GGA-PBEsol run on NbS2(110) in P42/mnm, 8.5 Å thick finished: surface energy per unit area = 0.4 J/m^2
GGA-PBEsol run on rutile MgF2 in P42/mnm, (001) surface, 4.6 Å film finished: surface energy per unit area = 1.1 J/m^2
r²SCAN run on WZrC2(11-20) in P-6m2, 6.2 Å thick finished: surface energy per unit area = 3.3 J/m^2
GGA-PBEsol run on HfY2SiO7(010) in Cm, 13.8 Å thick finished: surface energy per unit area = 1.2 J/m^2
r²SCAN+SOC run on Ta2NbGe6 in C222, (001) surface, 6.8 Å film (remark: doubtful: it includes the strain energy of another functional's geometry) finished: surface energy per unit area = 2.0 J/m^2
r²SCAN+rVV10 run on NiSi(100) in Pmmn, 8.8 Å thick finished: surface energy per unit area = 1.9 J/m^2
PET-OMat-S (machine-learned potential) run on L12 La3In in Pm-3m, (111) surface, 11.7 Å film finished: surface energy per unit area = 0.6 J/m^2
PBE+D3(BJ) run on In2PAs(11-20) in R3m, 8.6 Å thick finished: surface energy per unit area = 0.7 J/m^2
r²SCAN run on MnP-type CrP(001) in Pnma, 11.8 Å thick (remark: doubtful: it includes the strain energy of another functional's geometry) finished: surface energy per unit area = 2.4 J/m^2
SevenNet-l3i5 (machine-learned potential) run on Pd2GeSi(100) in Pmn21, 5.2 Å thick finished: surface energy per unit area = 1.0 J/m^2
MACE-MPA-0 (machine-learned potential) run on TiHf2N3(001) in Immm, 4.7 Å thick finished: surface energy per unit area = 2.7 J/m^2
GGA-PBE run on C54 TiSi2(100) in Fddd, 6.0 Å thick finished: surface energy per unit area = 2.1 J/m^2
MEAM (force field) run on alpha-Ti(0001), 6.8 Å thick finished: surface energy per unit area = 2.1 J/m^2 [experiment: Ti (P63/mmc): mean surface energy = 1.7 J/m²]
rev-vdW-DF2 run on Sn3Si in I-42d, (110) surface, 8.4 Å film (remark: doubtful: it includes the strain energy of another functional's geometry) finished: surface energy per unit area = 0.6 J/m^2
optB86b-vdW run on B20 CoGe(001), 9.3 Å thick (remark: doubtful: it includes the strain energy of another functional's geometry) finished: surface energy per unit area = 1.6 J/m^2
MACE-MPA-0 (machine-learned potential) run on TaP(11-20) in P-6m2, 10.0 Å thick finished: surface energy per unit area = 2.0 J/m^2